DFT results

CdInV2O6 in Pmn21 was studied in r²SCAN, where its calculated density equals 6.62 g cm⁻³, its energy above the lowest-energy combination of other phases equals 51 meV atom⁻¹, its cohesive energy (E_coh) equals 5.13 eV atom⁻¹ and its Fermi-level density of states equals 0.18 per eV per atom.

Within r²SCAN+rVV10, B20 OsSi is found to have a calculated density of 13.57 g cm⁻³, an energy above the lowest-energy combination of other phases of -3 meV atom⁻¹ and a cohesive energy (E_coh) of 7.08 eV atom⁻¹. Measurements on it find a density of 13.71 g/cm³ (FeSi type).

Within r²SCAN, Na2Ag2O3 in Pmma is found to have a calculated density of 4.88 g cm⁻³ and a cohesive energy (E_coh) of 3.09 eV atom⁻¹.

V4Se8SI4 in P4/nmm was studied in r²SCAN+rVV10, where its calculated density equals 4.61 g cm⁻³, its energy above the lowest-energy combination of other phases equals -16 meV atom⁻¹ and its cohesive energy (E_coh) equals 3.62 eV atom⁻¹.

Within r²SCAN, UPt in Cmcm is found to have a calculated density of 15.70 g cm⁻³, a cohesive energy (E_coh) of 6.42 eV atom⁻¹ and a Fermi-level density of states of 1.176 per eV per atom.

BeAl2O4 in P-4 was studied in PBE, where its calculated density equals 3.54 g cm⁻³, its energy above the lowest-energy combination of other phases equals 141 meV atom⁻¹ and its cohesive energy (E_coh) equals 6.09 eV atom⁻¹. In experiments on BeAl2O4 (chrysoberyl, Pnma), the density is 3.71 g/cm³ (single crystal, specific gravity).

Within PBE, LiSrAuGe in P3m1 is found to have a calculated density of 6.21 g cm⁻³, an energy above the lowest-energy combination of other phases of 318 meV atom⁻¹, a cohesive energy (E_coh) of 2.79 eV atom⁻¹ and a Fermi-level density of states of 0.42 per eV per atom.

MgMn2B2 in Cmmm was studied in PBEsol, where its calculated density equals 5.35 g cm⁻³ and its Fermi-level density of states equals 0.59 per eV per atom.

Within r²SCAN, PbSe in P4/nmm is found to have a calculated density of 8.05 g cm⁻³, an energy above the lowest-energy combination of other phases of 170 meV atom⁻¹ and a cohesive energy (E_coh) of 3.18 eV atom⁻¹. In experiments on PbSe (Fm-3m), the cohesive energy is 523 kJ/mol (heats of formation). In experiments on PbSe (clausthalite, Fm-3m), the density is 8.284 g/cm³ (single crystal).

VRh3Ga2 in P-3m1 was studied in PBE, where its calculated density equals 9.87 g cm⁻³, its cohesive energy (E_coh) equals 5.17 eV atom⁻¹ and its Fermi-level density of states equals 1.14 per eV per atom.

Bi3InO6 in R3 was studied in r²SCAN+U, where its calculated density equals 9.02 g cm⁻³.

Within r²SCAN, GdIr4Be in Cmmm is found to have a calculated density of 16.56 g cm⁻³, an energy above the lowest-energy combination of other phases of 41 meV atom⁻¹, a cohesive energy (E_coh) of 6.62 eV atom⁻¹ and a Fermi-level density of states of 0.61 per eV per atom.

Within r²SCAN, Yb2U3O2N3 in I4/mmm is found to have a calculated density of 13.11 g cm⁻³, an energy above the lowest-energy combination of other phases of 30 meV atom⁻¹, a cohesive energy (E_coh) of 6.20 eV atom⁻¹ and a Fermi-level density of states of 0.66 per eV per atom.

InSeI in P63mc was studied in r²SCAN+rVV10, where its calculated density equals 5.20 g cm⁻³ and its cohesive energy (E_coh) equals 2.90 eV atom⁻¹. When InSeI (tetragonal, I41/a) is measured, the density is 4.69 g/cm³ (experimental density, not X-ray).

Within r²SCAN, RbOH in Amm2 is found to have a calculated density of 3.48 g cm⁻³, an energy above the lowest-energy combination of other phases of 31 meV atom⁻¹ and a cohesive energy (E_coh) of 3.35 eV atom⁻¹. In the lab, RbOH (P21/m) shows a density of 3.2 g/cm³ (298 K).

Within r²SCAN, LiNi2AlO6 in C2/m is found to have a calculated density of 4.16 g cm⁻³, an energy above the lowest-energy combination of other phases of 38 meV atom⁻¹ and a cohesive energy (E_coh) of 4.88 eV atom⁻¹.